Calculated properties

We ran DFT-r2SCAN on orthorhombic Ag4PtPd3 in C222, orthorhombic and found that its E_f is -0.05 eV/atom. When ScTa2 in Fd-3m is calculated with DFT-PBEsol, the E_f is 0.23 eV/atom. We ran RPA@r²SCAN on rhombohedral CoKSe2 in R3m, rhombohedral and found that its E_f is -0.69 eV/atom. When Sn3Ge2Pb in I-4m2 is calculated with rev-vdW-DF2, the E_f is 0.11 eV/atom. When CaRu2S2O4 in C2 is calculated with DFT-PBEsol (remark: doubtful), the E_f is -1.12 eV/atom. When tetragonal Ni2PdIrGe2 in P4mm, tetragonal is calculated with DFT (LDA), the E_f is -0.37 eV/atom. We ran r²SCAN+D3(BJ) on monoclinic SiWO5 in C2/c, monoclinic and found that its E_f is -2.56 eV/atom. When hexagonal Ni2La2AsP in P-6m2, hexagonal is calculated with DFT (LDA), the E_f is -1.17 eV/atom. We ran DFT (LDA) on trigonal Mo2Ge in P-31m, trigonal (remark: doubtful: it includes the strain energy of another functional's geometry) and found that its E_f is 0.39 eV/atom. When tetragonal InAg2BSe4 in I-4, tetragonal is calculated with r²SCAN+rVV10 (remark: doubtful: it includes the strain energy of another functional's geometry), the E_f is -0.31 eV/atom. We ran rSCAN on tetragonal Pd2AuMg in P4/mmm, tetragonal (remark: doubtful: it includes the strain energy of another functional's geometry) and found that its E_f is -0.55 eV/atom. We ran DFT-r2SCAN on Ge2MnSe4 in R-3m (remark: doubtful: it includes the strain energy of another functional's geometry) and found that its E_f is -0.41 eV/atom.